DFT results

| compound | system | theory | remark | mean bond distance to the cation for 1-coordinate NH3 on the negatively polarised face [angstrom] | ⟨q_Bader⟩ for NH3 coordinated by 1 cation on the negative polar face [e] | ⟨M–O⟩ bond length of 2-coordinated O at the negative polar (P⁻) termination [angstrom] | average Bader charge of O bonded to 2 cations at the negative polar face [e] | ⟨M–O⟩ bond length of 4-coordinated O at the negative polar (P⁻) termination [angstrom] | average Bader charge of O bonded to 4 cations at the negative polar face [e] |
|---|---|---|---|---|---|---|---|---|---|
| a free-standing (001) film of 6 cation layers cut from polar orthorhombic (Pca21) HfO2 | polar axis c, with 1 NH3 taken up on each face per 26 Å² cell, faces named by its polarization as cut | r2SCAN+rVV10 | not checked against measurements; the film left that phase as it relaxed, and what it became depends on the search | 2.30 | 0.08 | 1.98 | -1.25 | 2.20 | -1.37 |